Simulation summary

At the r2SCAN meta-GGA level, ErScAl (I4/mmm) shows a shear modulus of 37 GPa and a Young's modulus of 93 GPa.
According to r2SCAN meta-GGA, CuO4Re (Fd-3m, no. 227) has a shear modulus of 14.8 GPa and a Young's modulus of 42 GPa.
According to r2SCAN+rVV10, CsRb2Mg2Cl7 (I4/mmm) has a shear modulus of 14 GPa and a Young's modulus of 36 GPa.
According to r2SCAN meta-GGA, Ga15N15Si2 (R3m, no. 160) has a shear modulus of 106 GPa and a Young's modulus of 265 GPa.
According to r2SCAN meta-GGA, Hf5Sb4 (P63/mcm, no. 193) has a shear modulus of 45 GPa and a Young's modulus of 121 GPa.
At the r2SCAN+rVV10 level, Al4GaKN4O2 (I-4m2, no. 119) shows a shear modulus of 71 GPa and a Young's modulus of 182 GPa.
At the r2SCAN meta-GGA level, HNb3S6Tl2 (P63/mcm, no. 193) shows a shear modulus of 29 GPa and a Young's modulus of 74 GPa.
According to r2SCAN meta-GGA, Al7F24Pt (P-1, no. 2) has a shear modulus of 59 GPa and a Young's modulus of 144 GPa.
According to r2SCAN meta-GGA, C9Sr4Th (Im-3m, no. 229) has a shear modulus of 53 GPa and a Young's modulus of 135 GPa.
At the r2SCAN meta-GGA level, Gd4Hf2NiO12 (P-1, no. 2) shows a shear modulus of 80 GPa and a Young's modulus of 209 GPa.
At the r2SCAN meta-GGA level, Be2C3Si2 (P42/nmc, no. 137) shows a shear modulus of 201 GPa and a Young's modulus of 457 GPa.
According to r2SCAN+rVV10, Mg2SeTe (P-4m2, no. 115) has a shear modulus of 15 GPa and a Young's modulus of 40 GPa.
According to r2SCAN+rVV10, GeSY (P4/nmm, no. 129) has a shear modulus of 57 GPa and a Young's modulus of 141 GPa.
According to r2SCAN+rVV10, Al7Sb5Te3 (R3m) has a shear modulus of 28 GPa and a Young's modulus of 70 GPa.
At the r2SCAN+U level, MnO6Ti2 (C2/m, no. 12) shows a shear modulus of 75 GPa and a Young's modulus of 198 GPa.
At the r2SCAN meta-GGA level, BO3Tl (R-3c, no. 167) shows a shear modulus of 45 GPa and a Young's modulus of 122 GPa.
At the r2SCAN+U+rVV10 level, Ta2MoO6 (P-31m) shows a shear modulus of 94 GPa and a Young's modulus of 243 GPa.
At the r2SCAN meta-GGA level, Fe2Ir4MgSc (P4/mmm, no. 123) shows a shear modulus of 100 GPa and a Young's modulus of 258 GPa.
According to DFT-LDA, N7Sc5Ti4 (C2/m, no. 12) has a shear modulus of 148 GPa and a Young's modulus of 357 GPa.
According to r2SCAN meta-GGA, YBe2 (Fd-3m) has a shear modulus of 60 GPa and a Young's modulus of 143 GPa.
According to r2SCAN+U+rVV10, Fe5Li3Na2O10 (Pna21, no. 33) has a shear modulus of 34 GPa and a Young's modulus of 90 GPa.
At the r2SCAN meta-GGA level, Cu8P12Ti7W (Pm, no. 6) shows a shear modulus of 74 GPa and a Young's modulus of 190 GPa.
According to r2SCAN meta-GGA, HfLuNO5Sr3 (Cc, no. 9) has a shear modulus of 58 GPa and a Young's modulus of 147 GPa.
At the r2SCAN meta-GGA level, LaPt3 (Pm-3m, no. 221) shows a shear modulus of 49 GPa and a Young's modulus of 134 GPa.
At the r2SCAN meta-GGA level, Cu3Ga2IrO6 (P63/mcm) shows a shear modulus of 58 GPa and a Young's modulus of 157 GPa.
According to r2SCAN meta-GGA, AlOF (Pnma) has a shear modulus of 65 GPa and a Young's modulus of 160 GPa.
According to r2SCAN meta-GGA, Hf2TiO3N2 (Cmc21) has a shear modulus of 80 GPa and a Young's modulus of 210 GPa.
According to r2SCAN+rVV10, Bi2Ni(TeO6)(SeO4)2 (P-31c) has a shear modulus of 24 GPa and a Young's modulus of 63 GPa.
At the r2SCAN+rVV10 level, Ba2H6Mg (Fm-3m, no. 225) shows a shear modulus of 30 GPa and a Young's modulus of 70 GPa.
According to r2SCAN meta-GGA, Ca5Ge2Te2 (Cmce, no. 64) has a shear modulus of 31 GPa and a Young's modulus of 76 GPa.
According to r2SCAN meta-GGA, ClGaMgS2 (P-3m1, no. 164) has a shear modulus of 15 GPa and a Young's modulus of 37 GPa.
According to r2SCAN meta-GGA, Cu13Ge2 (P-1, no. 2) has a shear modulus of 46 GPa and a Young's modulus of 124 GPa.